* a-Al<sub>2</sub>O<sub>3</sub> with a surface OH coverage of 7.2 per nm², reaction ZnEt2 → ZnEt* + Et* (ZnEt2 = diethylzinc), 1.11 nm² cell, gas at 10 Pa: transition-state theory on optB88-vdW//r²SCAN+rVV10 (remark: r2SCAN+rVV10 missed its lab check on sticking probabilities; a higher saddle may lie on the way; a lower path may exist; one patch of a glass that a learned potential made; other bonds change too; the slab has a lower form; with estimated vibrations) log10 of the rate constant of the reaction from the adsorbed state in s⁻¹ (250 °C) -0.8